| compound | method | remark | result |
|---|---|---|---|
| P63/mmc Ta3AlC2(0001) on Cmc21 WP2(010) | r2SCAN+rVV10 | - | ideal work of separation 3.38 J/m^2; minimum interfacial distance 2.35 Å; work function difference (Ta₃AlC₂ minus WP₂) 0.0506 eV |
| VH₂(111) (Fm3̄m) contact on ZnSiAs₂(110) (I4̄2d) | r2SCAN+rVV10 with HSE06 band edges | this method failed a lab check: a barrier's change between two metals on one substrate | n-type SBH 1.02 eV; p-type SBH 0.676 eV |
| GaAs(110) (F4̄3m)/AlF₃(101̄4) (R3̄c) stack | r2SCAN+rVV10 | - | ideal work of separation 0.568 J/m^2; minimum interfacial distance 2.06 Å; interfacial dipole energy -1.57 eV |
| P2/c ZnWO4(110) on P42/nmc ZrO2(001) | r2SCAN+rVV10 | - | ideal work of separation 1.17 J/m^2; minimum interfacial distance 1.96 Å; interfacial dipole energy 0.510 eV |